DFT results

- initially bare amorphous InGaZnO4, after replacing 3.4 O per nm² by 2 Br each, 1.16 nm² cell: r²SCAN+rVV10 (remark: a rebuilt layer, which a real surface needn't reach; from a provisional projection; one patch of a glass that a learned potential made) mean Br-Ga ICOHP (added Br bonded to 1 Ga) -6.81 eV, mean Br-Ga bond order ICOBI (added Br bonded to 1 Ga) 0.96
- gas-phase dissociation tBuNH2⁺ → CH3C(CH2)(CH3)NH2 + H⁺, parent molecule: tert-butylamine: ωB97M-V//ωB97X-D3(BJ) (remark: not checked against measurements) dissociation energy at 0 K 9.24 eV
- wurtzite AlN with Zn on 8.33% of the cation sites and Si on 8.33% of the cation sites, (0001) film at +2% biaxial strain, one quasi-random Al40Zn4Si4N48 cell: LDA (remark: the same calculation in HSE06 missed its lab check) calculated band gap (counting any defect levels) 3.15 eV
- AlN(10$\bar{1}$0) slab whose top Al atoms each carry one NH$_{2}$ and whose top N atoms each carry one H, reaction N-H* + GaMe3 → N-GaMe2* + CH4 (first ligand exchange), simulation box cross-sectional area: 0.93 nm2: r²SCAN+rVV10 (remark: not checked against measurements) adsorption energy before reaction (negative if bound) -1.10 eV, reaction energy (from the separated reactants to the separated products) -0.89 eV, reaction energy (from the separated reactants to the separated products, at the best site found) -1.86 eV, reaction energy (from the separated reactants to the adsorbed products, before desorption) -0.77 eV
- B33 AlZr, DFT-r2SCAN optimised structure, a$_{0}$ < c$_{0}$ < b$_{0}$: HSE06 mean Fermi velocity 6.37 ×10⁵ m/s
- aqueous [Ti(NH3)(OH)4], trigonal bipyramidal, singlet: B3LYP-D4/C-PCM with no outer waters highest harmonic wavenumber 3812 cm-1
- pristine wurtzite ZnO(10$\bar{1}$0), reaction ZnCl2(DME)* + 2 H* (on O) → Zn vacancy holding 2 H + ZnCl2(DME)(g) (DME = 1,2-dimethoxyethane) at a top Zn atom (originally bonded to 3 O), periodic surface cell, 1.34 nm² in area: ωB97M-V//r²SCAN+rVV10 (remark: not checked against measurements; a state may be metastable) desorption energy of the etch product 3.35 eV
- polar orthorhombic (Pca21) Hf0.5Zr0.5O2 with La on 12.5% of the cation sites and Ta on 12.5% of the cation sites, stress-free, one quasi-random Hf12Zr12La4Ta4O64 cell: PBEsol (remark: not checked against measurements; the polar phase is strongly distorted; uncertain, as one strain is very soft) Hill bulk modulus 142 GPa, Hill shear modulus 60 GPa